Computed values

PtWTi2 (Fm-3m), on the lattice of Ti2WCu
functional: GGA-PBEsol
remark: doubtful
average Fermi velocity: 3.740 10⁵ m/s

L12 Pd3V
functional: r²SCAN
average Fermi velocity: 2.679 10⁵ m/s
highest spin moment of any atom: 1.607 μB

MgZn (R-3m)
functional: HSE
remark: doubtful
average Fermi velocity: 10.22 10⁵ m/s

SnIn (P4/mmm)
functional: SCAN
remark: doubtful
average Fermi velocity: 11.66 10⁵ m/s

AgYLaSr (P4mm), on the lattice of CaLaYAg
functional: DFT-LDA
remark: doubtful
average Fermi velocity: 3.151 10⁵ m/s

PtGe (P4/nmm)
functional: TM
remark: doubtful
average Fermi velocity: 8.299 10⁵ m/s

InRh2Zn (Fm-3m)
functional: r2SCAN+SOC
remark: doubtful
average Fermi velocity: 6.963 10⁵ m/s

MoGe (Pm-3m)
functional: GGA-PBEsol
remark: doubtful
average Fermi velocity: 4.034 10⁵ m/s

Rh2MoMg (P4/mmm)
functional: r²SCAN
remark: doubtful
average Fermi velocity: 5.094 10⁵ m/s

hcp Rh (P63/mmc), at 12 GPa
functional: DFT-LDA
remark: doubtful
average Fermi velocity: 4.251 10⁵ m/s

Co2MoTa (Pmmm)
functional: DFT-LDA
remark: doubtful
average Fermi velocity: 3.624 10⁵ m/s

CeAu2Al (Fm-3m), on the lattice of CeAu2In
functional: WC
remark: doubtful
average Fermi velocity: 2.406 10⁵ m/s